Computed values

r2SCAN run on Li2BaPbO4 (C2/m, #12) (remark: the crystal is unstable) finished: decomposition energy per O2 released = -2.45 eV per molecule
r2SCAN run on Li2SrPbO4 (I-42m) (remark: the crystal is unstable) finished: decomposition energy per O2 released = 1.47 eV per molecule
r2SCAN run on Na2O2 (P-62m) finished: decomposition energy per O2 released = 1.43 eV per molecule, first-stage gravimetric O2 release capacity = 20.5 %
r2SCAN run on Ra2AgO3 (P42/mmc, #131) (remark: the crystal is unstable) finished: decomposition energy per O2 released = 2.16 eV per molecule
r2SCAN run on Ba2CrNbO6 (R-3m, #166) (remark: the crystal is unstable) finished: decomposition energy per O2 released = 8.64 eV per molecule
r2SCAN run on Ba2BiScO6 (Fm-3m) finished: decomposition energy per O2 released = 3.73 eV per molecule, first-stage gravimetric O2 release capacity = 2.6 %
r2SCAN run on KTlO2 (I-42d, #122) (remark: the crystal is unstable) finished: decomposition energy per O2 released = 2.09 eV per molecule
vdW-DF3-opt2 run on CdI2-type PtO2 (remark: the crystal is unstable) finished: decomposition energy per O2 released = 1.35 eV per molecule